Calculated properties

Task: estimate the HSE06-D3(BJ)//r2SCAN+rVV10 result for the reaction BH3(g) + H* → BH2* + H2(g) (exchange with a surface group; the two bonds swap partners) at a surface Si atom on H-covered Si(001)-(2×1) whose reaction site has one C atom directly underneath (in-plane supercell area 2.36 nm²) (remark: not checked against measurements; a barrierless path may exist; a higher saddle may lie on the way; the saddle covers only a later part of the step; the saddle covers only part of the step; the saddle may be that of another motion).
Answer: reverse barrier from the adsorbed products 0.16 eV

Task: estimate the rev-vdW-DF2 result for the band of the antisymmetric N-C stretch of CH3 bonded to N (the higher in wavenumber of 2 such; 2 modes per cell) at the reacting site after the step O-H* + HfCp(NMe2)3 → O-Hf(NMe2)3* + CpH on α-cristobalite SiO₂(101) with a single-silanol density of 4.9 nm⁻² (1.6 nm² per periodic cell) (remark: such values missed their lab check in r2SCAN+rVV10; the product may have lower forms).
Answer: intensity-weighted ⟨ν̃_harm⟩ 1147 cm⁻¹